Calculated properties

non-crystalline In2O3, reaction In-O + H2S → In-SH + H-O of one molecule with one In-O bond, one scissile bond of 2.12 Å selected for a low-lying transition state, with 6 O around the target In and 3 In around the leaving O, whose other bonds are at 93° and 102° to it | rev-vdW-DF2 on r2SCAN+rVV10 geometries (remark: the same calculation in r2SCAN+rVV10 missed its lab check on reaction energies; a learned potential made the glass; other bonds change too; the search is unsure in glasses with a metal; the molecule falls apart with no barrier) | reaction energy relative to the gas-phase molecule and the pristine glass (negative = exothermic) 1.23 eV
the reaction HCOOH* → CHOH* + O* on Ru(0001) precovered with 0.6 cymene per nm², 1.59 nm² cell, cymene: p-cymene | rev-vdW-DF2 (remark: not checked against measurements; an adsorbed state may be short-lived) | reaction energy at infinite separation of the adsorbed species -0.59 eV
Ir(cod)(Cp)* → Ir(cyclo[CCH2CH2CHCHCH2CH2CH])(Cp)* + H* on Ir(211), cod: 1,5-cyclooctadiene | optB88-vdW//rev-vdW-DF2 (remark: this method puts whole depositions too far uphill; an adsorbate's ring lies on the surface, and has nearly left its metal) | reaction energy at infinite separation of the adsorbed species -1.23 eV
otherwise clean GaP(110), reaction H2(g) + Cl* → H* + HCl(g) (exchange with a surface group; the molecule's H atom bonds to the surface group's Cl atom, and the rest of the molecule stays on the surface) at a surface Ga atom, H* on a neighboring P, 1.25 nm² periodic cell | rev-vdW-DF2//r2SCAN+rVV10 (remark: not checked against measurements) | energy of reaction ΔEr (reactants and products both separated) 1.06 eV | reaction energy ΔEr before product desorption, referenced to the separated reactants 0.60 eV | volatile by-product desorption energy 0.46 eV